Computed values

| Crystal | Space group | System | Method | Remark | Result |
|---|---|---|---|---|---|
| Si(001)/SiO2/HfO2 stack | - | model's 3 O atoms bonded to two Hf and one Si in the amorphous SiO2 on the channel's upper face in a stack | PBEsol on HSE06 geometries | atoms' shifts narrowly missed their lab check; one small model of the interface | mean initial-state O 1s chemical shift referenced to the average binding energy in the interior of the amorphous SiO2 on the upper channel surface 0.11 eV; minimum initial-state O 1s core-level shift relative to the mean binding energy inside the amorphous SiO2 on the top surface of the channel -0.09 eV; highest initial-state ΔEB(O 1s) relative to the mean EB inside the amorphous SiO2 layer on the upper side of the channel 0.38 eV |
| gas-phase reaction AlHMe2 + HF → AlMe2F + H2 | - | - | r2SCAN-D4//ωB97M-V | not checked against measurements; the reactants first form a complex; the barrier from the reactants' complex may be much higher | one-step activation enthalpy at 298 K relative to the separated reactants -55.2 kJ/mol |
| Al | No. 225 | free-standing (111) nanofilm (thickness 1.15 nm), slab of 5 atomic layers, ordered H adlayer (7.3 atoms/nm²) on the top surface | PBEsol on rescaled r2SCAN geometries | not checked against measurements | adsorption energy per H atom relative to ½ H2 (negative = bound, no ZPE) 0.13 eV |
| diamond cubic Si | Fd-3m | Ge on Si's site next to N on Si's site, charge +1, C3v symmetry, local vibrational mode: the only one, 2-fold degenerate | PBEsol at r2SCAN's lattice | may depend on the cell's size and k-points | ν_harm 516 cm-1 |
| 4H-SiC | - | interstitial hydrogen, 4H polytype, charge state -1 | HSE | - | on-site force constant of H along the softest direction 7.7 eV/Å²; intermediate principal value of the onsite force-constant tensor Φii of the hydrogen atom 7.7 eV/Å²; on-site IFC of H (stiffest axis) 8.1 eV/Å² |
| formation of cyclo[CH2CH2CHCHCH]* and H* from cyclo[CH2CH2CH2CHCH]* on the Ru(10-15) facet | - | - | rev-vdW-DF2 | not checked against measurements | ΔE_rxn (species adsorbed separately) -0.46 eV |
| bare Mo(110) surface | - | tricarbonyl(trimethylenemethane)ruthenium adsorbed on a full inhibitor layer of (dimethylamino)trimethylsilane (bound by SiMe3(NMe2) → SiC5H14N* + ½ H2; 2.0 per nm²), less one molecule per cell,, surface cell area 1.54 nm², p = 10 Pa | transition-state theory on rev-vdW-DF2//r2SCAN+rVV10 | not checked against measurements; the adsorbed molecule has taken so much charge that it has all but reacted; with estimated vibrations | log10 of the equilibrium fractional coverage by the intact molecule at 250 °C, ignoring reactions 0.0 |
| a-InGaZnO4 obtained at a quenching rate of 270 K ps⁻¹ | - | O atom (bonded to 1 In, 1 Ga and 2 Zn at 1.94 to 2.28 Å), no defects, quench #7 | r²SCAN | such values missed their lab check; a learned potential made the glass | ¹⁷O quadrupolar coupling constant C_Q 2.43 MHz; EFG asymmetry parameter η 0.54 |